Computed values

Zr2CuGeSi3 (Cmcm, #63) was studied in r2SCAN, for the best-conducting or the mean polarisation (remark: above a zero of ε1 at 0.65 eV that is too damped to count), where its energy of the lowest plasmon for the best-conducting or the mean polarisation equals 18.03 eV.

The (100) surface plane of ordered Ge0.5Si0.5S2 (I-4, #82) was studied in r2SCAN+rVV10, where its surface energy equals 0.62 J/m2.

Within r²SCAN, the (101) surface plane of chalcopyrite CdSiAs2 (I-42d, #122) is found to have a surface energy of 0.77 J/m2.

Within r²SCAN, LaMg6Sn2 (P4/mmm, #123) is found to have a shear modulus of 25 GPa and a Young's modulus of 63 GPa.